DFT results

formula, symmetry, theory, calculated direct gap E_g^dir [eV]
monoclinic Ga2BaSi2O8, "C2/c, No. 15", HSEsol, 6.02